{"compound": "La3CuAu2In3", "space_group": "P-62m", "method": "r²SCAN", "In quadrupolar coupling constant CQ (absolute value) [MHz]": 108, "highest ν_NQR(In) [MHz]": 17.9}
{"compound": "RbNa3Ga4Se6", "space_group": "#12", "method": "r²SCAN+rVV10", "Ga quadrupolar coupling constant CQ (absolute value) [MHz]": 35.1, "highest ν_NQR(Ga) [MHz]": 17.6}
{"compound": "Sc3MnGa3Ge2", "space_group": "#189", "method": "r²SCAN", "Ga quadrupolar coupling constant CQ (absolute value) [MHz]": 30.3, "highest ν_NQR(Ga) [MHz]": 15.4, "electric field gradient Vzz at Ge [×10²¹ V/m²]": -8.92, "asymmetry parameter η of the Ge EFG tensor": 0.00, "Ge quadrupolar coupling constant CQ (absolute value) [MHz]": 42.3, "highest ν_NQR(Ge) [MHz]": 7.05}
{"compound": "Li2NiMnTi2O8", "space_group": "#12", "method": "r²SCAN+U", "Ni quadrupolar coupling constant CQ (absolute value) [MHz]": 2.10, "highest ν_NQR(Ni) [MHz]": 1.07, "electric field gradient Vzz at Mn [×10²¹ V/m²]": 3.28, "asymmetry parameter η of the Mn EFG tensor": 0.19, "Mn quadrupolar coupling constant CQ (absolute value) [MHz]": 26.2, "highest ν_NQR(Mn) [MHz]": 7.79}
{"compound": "C7H12INO", "space_group": "#2", "method": "r²SCAN+rVV10", "N quadrupolar coupling constant CQ (absolute value) [MHz]": 3.36, "highest ν_NQR(N) [MHz]": 2.88, "electric field gradient Vzz at I [×10²¹ V/m²]": 97.4, "asymmetry parameter η of the I EFG tensor": 0.03, "I quadrupolar coupling constant CQ (absolute value) [MHz]": 1620, "highest ν_NQR(I) [MHz]": 486}
{"compound": "LaPt2ZnGa2", "space_group": "P-3m1", "method": "r²SCAN", "Zn quadrupolar coupling constant CQ (absolute value) [MHz]": 4.39, "highest ν_NQR(Zn) [MHz]": 1.32, "electric field gradient Vzz at Ga [×10²¹ V/m²]": 6.98, "asymmetry parameter η of the Ga EFG tensor": 0.00, "Ga quadrupolar coupling constant CQ (absolute value) [MHz]": 28.9, "highest ν_NQR(Ga) [MHz]": 14.4}
{"compound": "K2AuVSe4", "space_group": "#70", "method": "r²SCAN+rVV10", "V quadrupolar coupling constant CQ (absolute value) [MHz]": 1.33, "highest ν_NQR(V) [MHz]": 0.274, "electric field gradient Vzz at Se [×10²¹ V/m²]": 15.4, "asymmetry parameter η of the Se EFG tensor": 0.78}
{"compound": "FrTlH", "space_group": "#166", "method": "r²SCAN+rVV10", "H quadrupolar coupling constant CQ (absolute value) [MHz]": 0.023, "highest ν_NQR(H) [MHz]": 0.017}